DFT results

We ran LAK on r2SCAN geometries on P42/mnm SnO$_{2}$ with [Mo_Sn] = 1.1×10²¹ cm⁻³ (4.17% of Sn sites) (neutral dopants in a periodic supercell, undoped r2SCAN lattice parameters, without SOC) (remark: not checked against measurements) and found that its calculated mean energy of the second-lowest majority-spin impurity band in the gap (above the valence band edge) is 2.16 eV, its calculated bottom of the second-lowest majority-spin impurity band in the gap (above the valence band edge) is 2.14 eV, its calculated top of the second-lowest majority-spin impurity band in the gap (above the valence band edge) is 2.19 eV, its filling of the second-lowest majority-spin impurity band in the gap is 100 %, its share on Mo of the second-lowest majority-spin impurity band in the gap is 72 % and its contribution of the neighbors of Mo to the second-lowest majority-spin impurity band in the gap is 19 %.
We ran TASK on r2SCAN geometries on 4H-SiC:Ga (P63mc, [Ga] = 1.3×10²¹ cm⁻³, 2.78% of C sites) (neutral dopant in a periodic supercell, hexagonal site with 4 Si neighbors, undoped r2SCAN lattice parameters, 3m site symmetry, without SOC) (remark: not checked against measurements; another form is close in energy, and other methods may prefer it; the valence band edge is ill-defined) and found that its calculated mean energy of the second-lowest majority-spin impurity band in the gap (above the valence band edge) is 0.77 eV, its calculated bottom of the second-lowest majority-spin impurity band in the gap (above the valence band edge) is 0.62 eV, its calculated top of the second-lowest majority-spin impurity band in the gap (above the valence band edge) is 1.37 eV, its filling of the second-lowest majority-spin impurity band in the gap is 99 %, its share on Ga of the second-lowest majority-spin impurity band in the gap is 30 % and its contribution of the neighbors of Ga to the second-lowest majority-spin impurity band in the gap is 24 %.
When the P63mc phase of GaN incorporating 2.7×10²¹ Ge atoms per cm³ in place of 6.25% of its N atoms (neutral dopants in a periodic supercell, undoped r2SCAN lattice parameters, without SOC) is calculated with TASK on r2SCAN geometries (remark: not checked against measurements; the valence band edge is ill-defined), the calculated mean energy of the second-lowest majority-spin impurity band in the gap (above the valence band edge) is 0.92 eV, the calculated bottom of the second-lowest majority-spin impurity band in the gap (above the valence band edge) is 0.63 eV, the calculated top of the second-lowest majority-spin impurity band in the gap (above the valence band edge) is 2.01 eV, the filling of the second-lowest majority-spin impurity band in the gap is 97 %, the share on Ge of the second-lowest majority-spin impurity band in the gap is 31 % and the contribution of the neighbors of Ge to the second-lowest majority-spin impurity band in the gap is 25 %.
We ran LAK on r2SCAN geometries on 3C-SiC (F-43m) with Ga on 6.25% of the C sites (3.0×10²¹ cm⁻³) (periodic array of neutral dopants, at the undoped r2SCAN lattice, no spin-orbit coupling) (remark: not checked against measurements; its carriers are neither clearly free nor bound; the valence band edge is ill-defined) and found that its calculated mean energy of the second-lowest majority-spin impurity band in the gap (above the valence band edge) is 1.00 eV, its calculated bottom of the second-lowest majority-spin impurity band in the gap (above the valence band edge) is 0.63 eV, its calculated top of the second-lowest majority-spin impurity band in the gap (above the valence band edge) is 1.36 eV, its filling of the second-lowest majority-spin impurity band in the gap is 89 %, its share on Ga of the second-lowest majority-spin impurity band in the gap is 30 % and its contribution of the neighbors of Ga to the second-lowest majority-spin impurity band in the gap is 25 %.